HSE run on Sc2RhGa8 (space group Cmmm), yttrium on the scandium site (YSc), 1 out of 6 finished: DOS within ~0.4 eV of EF = 0.267 states/eV per atom
GGA-PBEsol run on Hf2TiSi2 (space group P4/mbm) finished: DOS within ~0.4 eV of EF = 0.784 states/eV per atom, GH = 105.6 GPa, polycrystalline Young's modulus (Hill) = 257.7 GPa, elastic modulus C11 = 294.8 GPa, elastic modulus C12 = 74.19 GPa, elastic modulus C13 = 106.0 GPa
r²SCAN+rVV10+SOC run on TaSn2S3Se3 (space group P3m1), arsenic on the selenium site (AsSe) (site 1 of 3), 1 out of 12 finished: DOS within ~0.4 eV of EF = 0.276 states/eV per atom
r²SCAN+SOC run on TiNb2TaC4 (space group P4/mmm), tungsten on the titanium site (WTi), dopant: W, 25% finished: DOS within ~0.4 eV of EF = 0.336 states/eV per atom
optB88-vdW run on ordered PtSe1.5Te0.5 (space group C2/m) finished: DOS within ~0.4 eV of EF = 0.304 states/eV per atom
r²SCAN-L run on ZrPt2Si2 (space group P4/nmm), neutral Zr interstitial, 40-atom cell finished: DOS within ~0.4 eV of EF = 0.427 states/eV per atom
TM run on Ti4N (space group Cmmm), neutral titanium vacancy (VTi) (14-fold site), 30-atom host supercell finished: DOS within ~0.4 eV of EF = 0.925 states/eV per atom
HSE run on Ti10Ge7 (space group P-31m) finished: DOS within ~0.4 eV of EF = 0.494 states/eV per atom